Calculated properties

crystal  symmetry  system  method  work function [eV]
ZnNi$_{2}$Sc$_{2}$(211) surface  #127  ISPIN = 1  DFT-r2SCAN  3.7